DFT results

| Formula | Symmetry | Case | experiment | Theory | Remark | Result |
|---|---|---|---|---|---|---|
| HfO8SiSn2 | P2 | - | - | r²SCAN | doubtful | hole effective mass (harmonic mean over directions) 2.363 m₀ |
| pre-perovskite PTO | I4/m | - | - | GGA-PBEsol | - | hole effective mass (harmonic mean over directions) 1.153 m₀ |
| HfTiO4 (hafnium titanate) | P2_1/m | - | - | GGA-PBE | doubtful | hole effective mass (harmonic mean over directions) 1.923 m₀ |
| Mo4Se7Te | Pm | +3% biaxial strain in the (001) plane | - | GFN1-xTB (tight binding) | doubtful: it relaxed to a cell whose proportions differ from the given one's by over 8% | hole effective mass (harmonic mean over directions) 0.523 m₀; strain energy 15.57 meV atom⁻¹; mean biaxial stress (tension positive) 3.943 GPa |
| ZnSnN2 | P21/c | - | - | r²SCAN | - | hole effective mass (harmonic mean over directions) 0.209 m₀; total energy with respect to the Ima2 structure -373.0 meV atom⁻¹ |
| Ga6N8SiZn | P-42m | +3.6% shear strain between [110] and [001] | - | GLLB-SC | - | hole effective mass (harmonic mean over directions) 0.567 m₀ |
| O7Sb2Ti2 | Fd-3m | - | - | r²SCAN | - | hole effective mass (harmonic mean over directions) 1.502 m₀ |
| beta-quartz GeO2 | P6222 | at 4 GPa | - | GGA-PBE | doubtful | hole effective mass (harmonic mean over directions) 3.493 m₀ |
| AlSb (aluminum antimonide) | - | +0.5% uniaxial strain along [111] | unstrained AlSb (F-43m): hole mass = 0.4 m_e (mean value) | r²SCAN | - | hole effective mass (harmonic mean over directions) 0.203 m₀ |
| 3C-silicon carbide | F-43m | +3.6% shear strain between [001] and [110] | unstrained SiC (3C, F-43m): hole mass = 0.45 m_e | GGA-PBE | - | hole effective mass (harmonic mean over directions) 0.511 m₀; strain energy 10.23 meV atom⁻¹; shear component of the stress tensor 8.559 GPa |
| CdSnO3 (cadmium metastannate) | C2/m | - | - | GGA-PBE | doubtful | hole effective mass (harmonic mean over directions) 1.975 m₀ |
| AuCrO2 | C2/m | - | - | RPBE | - | hole effective mass (harmonic mean over directions) 0.787 m₀; maximum atom-resolved spin moment 2.607 μB |